Simulation summary

## Pd₉MnV₂ (P4/mmm)
HSE06 results
net magnetic moment: 0.71 μB/atom

## ordered In₀.₆Al₀.₄P₀.₆Sb₀.₄ (Imm2)
PBEsol results
hole mass (harmonic mean over directions): 0.144 m_e